Q: What does DFT-r2SCAN give for monoclinic TiHfMoSi6 in P2, No. 3?
A: The volumetric mass density is 6.295 g cm⁻³, the mean nearest-neighbor separation is 2.550 angstrom, the cell parameter a is 4.747 angstrom, the cell parameter along the b axis is 6.570 angstrom, the c-axis lattice parameter is 4.764 angstrom and the angle β between the conventional lattice vectors a and c is 119.4 deg.

Q: What does DFT-HSE06 give for monoclinic Y5GaN6 in P2/m, No. 10?
A: The volumetric mass density is 6.005 g cm⁻³, the mean nearest-neighbor separation is 2.344 angstrom, the cell parameter a is 5.928 angstrom, the cell parameter along the b axis is 3.371 angstrom, the c-axis lattice parameter is 8.282 angstrom and the angle β between the conventional lattice vectors a and c is 91.49 deg.

Q: What does DFT-r2SCAN give for Zn3LaAl8 in P3m1?
A: The volumetric mass density is 4.062 g cm⁻³, the mean nearest-neighbor separation is 2.717 angstrom, the cell parameter a is 5.467 angstrom, the c-axis lattice parameter is 8.701 angstrom and the mean bond length between the Zn site and its 16 nearest neighbours is 3.205 angstrom.

Task: estimate the r2SCAN+rVV10 result for Au2RuBr6 in R-3.
Answer: volumetric mass density 6.996 g cm⁻³, mean nearest-neighbor separation 2.555 angstrom, cell parameter a 6.833 angstrom, c-axis lattice parameter 17.16 angstrom and mean bond length between the Au site and its 6 nearest neighbours 2.790 angstrom

Task: estimate the DFT-PBEsol result for cubic Pd6SnPb in Fm-3m, No. 225.
Answer: volumetric mass density 12.45 g cm⁻³, mean nearest-neighbor separation 2.833 angstrom, cell parameter a 8.013 angstrom, Pb–neighbour distance averaged over the 12 closest atoms 2.833 angstrom and Sn–neighbour distance averaged over the 12 closest atoms 2.833 angstrom

Q: What does DFT-r2SCAN give for cubic CuZnIn in F-43m, No. 216?
A: The volumetric mass density is 7.506 g cm⁻³, the mean nearest-neighbor separation is 2.597 angstrom, the cell parameter a is 5.997 angstrom and the mean bond length between the Cu site and its 8 nearest neighbours is 2.597 angstrom.

Q: What does DFT-r2SCAN give for MgNi2Ga in P4/mmm?
A: The volumetric mass density is 6.978 g cm⁻³, the mean nearest-neighbor separation is 2.550 angstrom, the cell parameter a is 3.949 angstrom and the mean bond length between the Ni site and its 12 nearest neighbours is 2.631 angstrom.

Task: estimate the DFT-r2SCAN result for tetragonal BeCu2Br4 in I-42m, No. 121.
Answer: volumetric mass density 4.540 g cm⁻³, mean nearest-neighbor separation 2.269 angstrom, cell parameter a 5.669 angstrom, c-axis lattice parameter 10.37 angstrom and mean bond length between the Br site and its 3 nearest neighbours 2.364 angstrom

Q: What does DFT-HSE06 give for GaAlB2As4 in Pm?
A: The volumetric mass density is 4.785 g cm⁻³, the mean nearest-neighbor separation is 2.177 angstrom, the cell parameter a is 6.378 angstrom, the cell parameter along the b axis is 3.687 angstrom, the c-axis lattice parameter is 6.524 angstrom and the angle β between the conventional lattice vectors a and c is 109.0 deg.

Q: What does DFT-r2SCAN give for rhombohedral GaGeSb2 in R-3m, No. 166?
A: The volumetric mass density is 6.712 g cm⁻³, the mean nearest-neighbor separation is 2.878 angstrom, the cell parameter a is 4.064 angstrom, the c-axis lattice parameter is 20.03 angstrom and the mean bond length between the Ga site and its 6 nearest neighbours is 2.877 angstrom.

Task: estimate the DFT-r2SCAN result for hexagonal Zn7Sb in P-6m2, No. 187.
Answer: volumetric mass density 7.068 g cm⁻³, mean nearest-neighbor separation 2.652 angstrom, cell parameter a 6.191 angstrom, c-axis lattice parameter 4.102 angstrom and mean bond length between the Zn site and its 12 nearest neighbours 2.905 angstrom

Task: estimate the DFT-PBEsol result for MoWC2 in P-1.
Answer: volumetric mass density 11.59 g cm⁻³, mean nearest-neighbor separation 2.120 angstrom, cell parameter a 4.233 angstrom, cell parameter along the b axis 4.233 angstrom, c-axis lattice parameter 5.094 angstrom and W–neighbour distance averaged over the 5 closest atoms 2.128 angstrom

Task: estimate the DFT-PBEsol result for Cd3N in P-6m2.
Answer: volumetric mass density 8.417 g cm⁻³, mean nearest-neighbor separation 2.512 angstrom, cell parameter a 3.261 angstrom, c-axis lattice parameter 7.524 angstrom and average first-shell bond length around the Cd site 2.877 angstrom

Q: What does DFT-r2SCAN give for orthorhombic RuPt in Pmma, No. 51?
A: The volumetric mass density is 17.07 g cm⁻³, the mean nearest-neighbor separation is 2.694 angstrom, the cell parameter a is 4.426 angstrom, the cell parameter along the b axis is 2.745 angstrom, the c-axis lattice parameter is 4.744 angstrom and the mean bond length between the Pt site and its 12 nearest neighbours is 2.735 angstrom.

Q: What does DFT-PBEsol give for Ca3Pd2Au in P4/mmm?
A: The volumetric mass density is 6.827 g cm⁻³, the mean nearest-neighbor separation is 3.020 angstrom, the cell parameter a is 3.495 angstrom, the c-axis lattice parameter is 10.56 angstrom and the mean bond length between the Pd site and its 8 nearest neighbours is 3.008 angstrom.

Q: What does DFT-r2SCAN give for W3Fe in Cmmm?
A: The volumetric mass density is 16.85 g cm⁻³, the mean nearest-neighbor separation is 2.628 angstrom, the cell parameter a is 3.155 angstrom, the cell parameter along the b axis is 4.381 angstrom, the c-axis lattice parameter is 8.659 angstrom and the mean bond length between the Fe site and its 14 nearest neighbours is 2.828 angstrom.